Calculated properties

* near-interface oxygen interstitial in a-Al2O3/ML-MoS2, 2.1 Å into the amorphous Al2O3 layer from interface #1, charge-+2 geometry bonded to 1 Al + 1 O, charge--2 geometry bonded to 2 Al + 1 H: TASK (remark: one site in one model; one charge is only metastable; the glass itself may hold the carrier; its depth differs with its charge; the same calculation in HSE06 missed its lab check) Et − EV (+1/0, ML MoS2) -0.72 eV